Calculated properties

Compound, Space group, Case, Theory, Remark, Result
Cd5 S2 Se2 Te1, "I-4m2, #119", "-4.5% uniaxial strain along [001], other dimensions held", PET-OMat-S (machine-learned potential), -, lowest ω_opt(Γ) (< 0 if imaginary) 27.94 cm⁻¹
body-centered tetragonal ZnO, -, -, PBE+D4, -, lowest ω_opt(Γ) (< 0 if imaginary) 40.95 cm⁻¹
As3 S1 Se2, "P-3m1, #164", -, PET-MAD-S 1.6 (machine-learned potential), -, lowest ω_opt(Γ) (< 0 if imaginary) 67.84 cm⁻¹
Ag3 Ni1, "P4/mmm, #123", "-1.5% uniaxial strain along [110], other dimensions held", GGA-PBEsol, -, lowest ω_opt(Γ) (< 0 if imaginary) 94.89 cm⁻¹
Pb1 Si7, "R3m, #160", -, r²SCAN, -, lowest ω_opt(Γ) (< 0 if imaginary) 49.85 cm⁻¹
R8 Si, R-3, -, spline MEAM (force field), doubtful: this method may have relaxed the cell to another structure than the given one, lowest ω_opt(Γ) (< 0 if imaginary) 238.4 cm⁻¹
antifluorite Mg2Sn, Fm-3m, -, PBE+D3, -, lowest ω_opt(Γ) (< 0 if imaginary) 191.5 cm⁻¹
α-quartz SiO2, -, -1% biaxial strain in the (0001) plane, revPBE, -, lowest ω_opt(Γ) (< 0 if imaginary) 117.4 cm⁻¹
Cs2 Hg1 Se2, "Pbam, #55", -, GGA-PBEsol, -, lowest ω_opt(Γ) (< 0 if imaginary) 27.66 cm⁻¹; mean high-frequency relative permittivity 4.284; long-wavelength index of refraction (isotropic average) 2.070
Mn2 O1 Se1, "R-3m, #166", -, PET-OMat-S (machine-learned potential), -, lowest ω_opt(Γ) (< 0 if imaginary) 87.79 cm⁻¹
CsCl-type FeAl, -, -2% uniaxial strain along [001], GGA-PBEsol, -, lowest ω_opt(Γ) (< 0 if imaginary) 359.9 cm⁻¹
Sc3BAlN5, Cm, -, GGA-PBEsol, -, lowest ω_opt(Γ) (< 0 if imaginary) 160.8 cm⁻¹
Au1 Ga1 Se2, "P3m1, #156", -, SevenNet-l3i5 (machine-learned potential), -, lowest ω_opt(Γ) (< 0 if imaginary) 17.08 cm⁻¹
Ca2 F1 N1, "P-3m1, #164", -, SevenNet-0 (machine-learned potential), -, lowest ω_opt(Γ) (< 0 if imaginary) -41.70 cm⁻¹
ordered Mg0.5Zn0.5Li3, "P4/mmm, #123", -, PET-OMAD-S (machine-learned potential), -, lowest ω_opt(Γ) (< 0 if imaginary) 45.35 cm⁻¹
wurtzite InN, P63mc, at 4.5 GPa, PBE+D3, -, lowest ω_opt(Γ) (< 0 if imaginary) 77.31 cm⁻¹
Mo1 N3 Nb1 Zr1, "P2_1/m, #11", -, MACE-MPA-0 (machine-learned potential), doubtful: it relaxed to a cell whose proportions differ from the given one's by over 8%, lowest ω_opt(Γ) (< 0 if imaginary) 19.91 cm⁻¹
ZrTiS2Se2, P3m1, -, SevenNet-0+D3(BJ) (machine-learned potential), -, lowest ω_opt(Γ) (< 0 if imaginary) 27.02 cm⁻¹
Hf1 Ni2 Pt1 Si4, "Pm, #6", -, SevenNet-l3i5 (machine-learned potential), doubtful: it relaxed to a cell whose proportions differ from the given one's by over 8%, lowest ω_opt(Γ) (< 0 if imaginary) 48.77 cm⁻¹
MnFeNi, Imm2, -, MACE-MPA-0 (machine-learned potential), -, lowest ω_opt(Γ) (< 0 if imaginary) 137.0 cm⁻¹
Cd1 Se1, -, two-dimensional crystal, PET-OMat-S (machine-learned potential), -, lowest ω_opt(Γ) (< 0 if imaginary) 49.51 cm⁻¹
Ga1 Mg1 N4 Sc1 Sn1, "Pm, #6", +2.4% biaxial strain in the (100) plane, GGA-PBEsol, -, lowest ω_opt(Γ) (< 0 if imaginary) 100.5 cm⁻¹
C2 Si1 Ti1, "P3m1, #156", at 6 GPa, GGA-PBE, -, lowest ω_opt(Γ) (< 0 if imaginary) 86.81 cm⁻¹; mean high-frequency relative permittivity 12.59; long-wavelength index of refraction (isotropic average) 3.549
L12-ordered CrPt3, -, -, optB88-vdW, -, lowest ω_opt(Γ) (< 0 if imaginary) 115.3 cm⁻¹
Ag9 Au1 Ge1 In1, "Pm, #6", -, MACE-MPA-0 (machine-learned potential), -, lowest ω_opt(Γ) (< 0 if imaginary) 36.91 cm⁻¹
ordered Si0.5Ge0.5, "R-3m, #166", +3% biaxial strain in the (10-10) plane, LAK, -, lowest ω_opt(Γ) (< 0 if imaginary) 98.60 cm⁻¹
Ag3 Hf1, "Pm-3m, #221", -, LDA, -, lowest ω_opt(Γ) (< 0 if imaginary) 82.67 cm⁻¹
Cu5 O6 Zn1, "Amm2, #38", -, MACE-MPA-0 (machine-learned potential), -, lowest ω_opt(Γ) (< 0 if imaginary) 40.17 cm⁻¹
YPtBi, F-43m, +2% uniaxial strain along [111], PET-MAD-S 1.6+D3(BJ) (machine-learned potential), -, lowest ω_opt(Γ) (< 0 if imaginary) 107.4 cm⁻¹
Cd3 S2 Te1, "P-3m1, #164", -, GGA-PBE, -, lowest ω_opt(Γ) (< 0 if imaginary) 47.26 cm⁻¹
Al2 As1 Ga2 Sb3, "R3m, #160", "-2.25% uniaxial strain along [0001], other dimensions held", GGA-PBEsol, -, lowest ω_opt(Γ) (< 0 if imaginary) 35.27 cm⁻¹
In2 Te5, "I4/m, #87", -, rev-vdW-DF2, -, lowest ω_opt(Γ) (< 0 if imaginary) 44.70 cm⁻¹